Simulation summary

PBEsol gives iridium cluster (n = 6) on a bare alpha-phase Al2O3(0001) substrate (lowest form found, unreacted with the surface) (remark: the same calculation in r2SCAN+rVV10 missed its lab check) a cluster binding energy per atom vs. separated adatoms on the surface (positive = bound) of 3.12 eV, a dissociation energy for loss of one atom as an isolated adatom of 4.15 eV, an excess energy per atom relative to the bulk metal of 2.73 eV, an average binding energy per atom of the supported cluster, free-atom reference (positive = bound) of 5.64 eV, an E_4 + E_2 − EN (adsorbed clusters, N the total number of atoms) of 4.10 eV and an E_3 + E_3 − EN (adsorbed clusters, N the total number of atoms) of 4.80 eV.
HSE06 (relaxed in HSE06) predicts that F on O's site in amorphous InGaZnO4 of low density (5.24 g/cm³) (at an O site originally bonded to Ga at 1.80 Å, Ga at 1.87 Å, Zn at 1.95 Å) (remark: a learned potential made the glass; not checked against measurements; one site in one model; the ion has left its site, so it's more like an interstitial near a neutral vacancy) has a (+/-) defect level below the bottom of the conduction band of -0.43 eV.
r2SCAN with HSE06 band edges + a polaron self-interaction correction gives B on Y's site in YAG (Y3Al5O12) (space group Ia-3d) (remark: such peaks were too low in GaN) an emission maximum assuming radiative electron capture by a center of charge +1 of 3.35 eV.
optB88-vdW//rev-vdW-DF2 predicts that the reaction CH3CH(CH3)NCCH2* → CH3C(CH3)NCCH2* + H* on Si-terminated NiSi2(111) (remark: the same calculation in rev-vdW-DF2 missed its lab check) has an activation barrier relative to the adsorbed reactant of 0.92 eV and a TS energy vs. gas-phase reactant of -1.32 eV.